Calculated properties

When the O-site F dopant in amorphous InGaZnO (In/Ga/Zn = 2/3/1) (O site, d(Ga–O) = 1.86, 1.87 Å and d(In–O) = 2.30 Å in the defect-free cell) is calculated with HSE06 (relaxed in HSE06) (remark: a learned potential made the glass; not checked against measurements; one site in one model; includes a lasting rearrangement of the glass), the Fermi level, counted upwards from the conduction band minimum, at which the ion takes two electrons and parts into a neutral O vacancy and a distant ion (charge +1) is 0.61 eV.
When extra O atom at an interstitial site near the amorphous ZrO2/amorphous Al2O3 interface (d = 5.3 Å from interface 1 into the a-ZrO2, q = +2: bonded to 3 Zr, q = -2: bonded to 3 Zr, Fermi level at the valence-band maximum of amorphous ZrO2, relative to O2 molecules) is calculated with HSE06 (remark: one site in one model; not converged with the cell's size; its depth differs with its charge; not checked against measurements), the formation energy (charge -2) is 4.37 eV.
When MoF6 adsorbed on the Si-terminated Mo3Si(110) surface pre-covered by 17.7 Mo nm⁻² (1.35 nm² surface supercell) is calculated with rev-vdW-DF2 (remark: this method missed its lab check on clean surfaces; it may split as it lands; it binds differently on the clean surface), the change in adsorption energy from the clean surface (positive if weaker) is -3.58 eV.
When a slab model of the orthorhombic Pca21 HfO2 (111) surface (free-standing, 6 cation layers) (P along c, 1 × (+OH⁻ positive face, +H⁺ negative face), 2 La-for-Hf substitution and 1 V_O per 45 Å² surface cell, dopants in the first cation layer at the P-head face) is calculated with LDA on r²SCAN+rVV10 geometries (remark: not checked against measurements; sensitive to the arrangement of H), the change on doping in the vacuum-level step (polarization's positive face minus polarization's negative face) is -1.33 eV.